Compound	Space group	Method	Formation enthalpy [eV/atom]
Ba₂NiAs₂	Cmce, #64	DFT-r2SCAN	-0.96